Calculated properties

Within DFT-LDA, trigonal Al2BN2As [No. 156] (remark: doubtful: it includes the strain energy of another functional's geometry) is found to have a formation energy from the elements of -0.96 eV per atom. Within r²SCAN50, tetragonal silver zinc niobium oxide AgZnNbO4 [No. 82] (on the lattice of AgZnVO4) is found to have a calculated energy band gap of 6.89 eV. Within SevenNet-l3i5 (machine-learned potential), orthorhombic Mn3Ga4 intermetallic [No. 71] is found to have an atomic volume of 14.6 Å³/atom. rhombohedral Sc2STe2 [No. 166] was studied in vdW-DF2, where its calculated direct band gap equals 0.983 eV. Within SCAN+rVV10, rhombohedral ruthenium nickel silicide RuNi2Si4 [No. 166] is found to have a DOS within ~0.2 eV of EF of 0.420 states/eV per atom. cubic TiIrCoCu intermetallic [No. 216] was studied in PBEsol+DMFT, where its calculated energy band gap equals 0.00 eV. Within optB88-vdW, tetragonal FeZr2Ga2 intermetallic [No. 127] (on the lattice of FeTi2Ga2) is found to have a net magnetic moment μ of 0.11 μB per atom. orthorhombic MgCdGe2O4 [No. 25] was studied in rev-vdW-DF2, where its effective mass of electrons equals 0.42 mₑ. tetragonal FeRhPt intermetallic [No. 107] (+1.2% shear strain between [001] and [100]) was studied in GGA-PBEsol (remark: not the ground state), where its net magnetic moment μ equals 0.97 μB per atom. trigonal Sn2As2Se5 [No. 164] (+3% shear strain between [1-100] and [0001]) was studied in HSE03, where its calculated energy band gap equals 0.28 eV. tetragonal titanium tungsten germanide Ti2WGe2 [No. 127] was studied in PET-OMat-S (machine-learned potential), where its K0 equals 165 GPa. Within r²SCAN, ThMn2Si2 [I4/mmm] (spins up-up-down) is found to have a net magnetic moment μ of 0.28 μB per atom. tetragonal Mg4LaIn3 intermetallic [No. 123] was studied in GGA-PBEsol, where its K0 equals 47 GPa. tetragonal Mn3CoFe6Ni6 intermetallic [No. 107] (+3% uniaxial strain along [001]) was studied in r²SCAN, where its DOS within ~0.4 eV of EF equals 0.660 states/eV per atom, its DOS spin polarization near EF equals -48.02 %, its largest on-site spin moment equals 3.612 μ_B, its energy difference ΔE with respect to the unstrained lattice equals 5.378 meV per atom and its uniaxial stress σ (positive in tension) equals 5.186 GPa. Within HSE, Nb3W6Ta2Mo [Immm] is found to have a calculated energy band gap of 0.00 eV. Within PBEsol+SOC, hexagonal manganese diboride [No. 191] (remark: not the ground state) is found to have a net magnetic moment μ of 0.58 μB per atom. In experiments on MnB2 (P6/mmm), the saturation moment per atom is 0.0633 μB (AlB2 type).